Sn3Ca3Sr4N2(021) surface (Cmmm), top layer half a layer of Sn, then Sr by DFT (r2SCAN) => isotropic part of the surface stress tensor (positive for tension) 0.9 N/m
Li3NbO4 (lithium orthoniobate) (P2/c), native Li interstitial (Li(i)) by r2SCAN with HSE06 band edges (remark: further charges may be stable) => ε(+1/0) − E_v 4.38 eV, E_c − ε(+1/0) 1.10 eV
orthorhombic yttrium chromite(001) surface, top layer O, then 2 O and Y, from the bulk band edges by r2SCAN+U => ionisation energy 4.87 eV
AgGeTaO5(110) surface (C2/c), top layer O, then AgGe, from the bulk band edges by DFT (r2SCAN) => ionisation energy 6.62 eV
β-tin selenide by r2SCAN+rVV10 => E_form -0.46 eV/atom; vs experiment: formation enthalpy -94.5 kJ/mol (β, 298 K)
ZnTiN2 (zinc titanium nitride) (I-42d), (101) slab, top layer half a layer of N, then Zn, from the bulk band edges by hybrid DFT (HSE06) => E_vac − E_CBM 3.95 eV
Cu2InAlS4 (I-4) by DFT (r2SCAN) => E_form -0.80 eV/atom
CuHfGe(100) surface (Pnma), top layer Hf, then Hf by DFT (r2SCAN) => vacuum work function 3.76 eV
TiSnO3 (P21/m), O vacancy, site 2e at 0.81 0.25 0.33 by r2SCAN+rVV10 with HSE06 band edges => ε(+2/+1) − E_v 1.42 eV, E_c − ε(+2/+1) 1.67 eV, ε(+1/0) − E_v 1.83 eV, E_c − ε(+1/0) 1.25 eV, ε(0/−1) − E_v 2.16 eV, E_c − ε(0/−1) 0.93 eV
β-potassium carbonate, native O interstitial (O(i)) by r2SCAN with HSE06 band edges => PL band width W(300 K) for hole capture by the -2 state 0.67 eV
SrCeI4 (C2/c), (11-1) surface, ending in half a plane of I over I by DFT (r2SCAN) => vertical relaxation of surface iodine (negative towards the centre of the slab) -0.02 Å
Rb2Se2 (P-62m), P on Se's site, site 2e at 0 0 0.3, in the growth that favours it most by r2SCAN+rVV10 with HSE06 band edges => midgap formation energy 2.41 eV
BiY3O7 (P-1), Bi-on-Y antisite defect (Bi(Y)), Wyckoff site 2i, x = 0.46, y = 0.99, z = 0.25 by r2SCAN with HSE06 band edges (remark: further charges may be stable) => ε(+2/+1) − E_v 1.66 eV, E_c − ε(+2/+1) 1.39 eV, ε(+1/0) − E_v 1.76 eV, E_c − ε(+1/0) 1.29 eV
Fe2MoP12 (Pbcn), missing Fe atom (V(Fe)) by r2SCAN with HSE06 band edges (remark: further charges may be stable) => unpaired electron number in the q = 0 state 2, unpaired electron number in the q = -1 state 1
LaCuOSe (lanthanum copper oxyselenide) (P4/nmm), N-for-O substitution (N(O)) by r2SCAN with HSE06 band edges => ε(0/−1) − E_v 0.04 eV, E_c − ε(0/−1) 2.68 eV
MgCd4Te5 (I-4m2), Fe on Mg's site by r2SCAN+rVV10 with HSE06 band edges => zero-phonon line energy E_ZPL for capture of an electron by the defect with charge +1 1.36 eV, d_FC (electron capture, initial charge state +1) 0.15 eV, mean phonon energy of the q → q − 1 electron-capture transition with q = +1 21 meV, lower bound on the Huang–Rhys factor S for electron capture in charge state +1 7.0, classical barrier for nonradiative electron capture in the +1 charge state 2.50 eV, emission peak energy for radiative electron capture in charge state +1 1.21 eV